DFT results

According to binary-encounter-Bethe (BEB) theory on Hartree-Fock orbitals with an ωB97M-V threshold, gaseous Mo(NtBu)2Me2 (name: bis(tert-butylimido)dimethylmolybdenum) (remark: not checked against measurements; Hartree-Fock's electronic state may differ from DFT's) has a total electron-impact ionization cross section at 70 eV of 35.1 Å², a total electron-impact ionization cross section at 100 eV of 34.3 Å², a total electron-impact ionization cross section at 200 eV of 27.4 Å², a total electron-impact ionization cross section at 500 eV of 16.1 Å² and a total electron-impact ionization cross section at 1000 eV of 9.77 Å².